Calculated properties

a-InGaZnO$_4$ at a low density of 4.75 g/cm³, In atom (with a share of the trapped electrons; neighbours O at 2.12, 2.17, 2.20 and 2.57 Å; nearest metal Ga at 2.95 Å; 1.68 Å from the defect) at an O vacancy (charge 0; the missing O was bonded to 1 In, 1 Ga and 1 Zn; nearest metals In at 1.7 Å, Ga at 1.7 Å, Zn at 2.4 Å, Ga at 3.0 Å and Zn at 3.7 Å) / r²SCAN (remark: not checked against measurements; a learned potential made the glass; with the core hole its sign may differ) / initial-state In 1s core-level binding energy shift relative to the In average in the defect-free film: 0.50 eV / initial-state indium 1s core-electron binding energy minus that of the same atom without the defect: 0.40 eV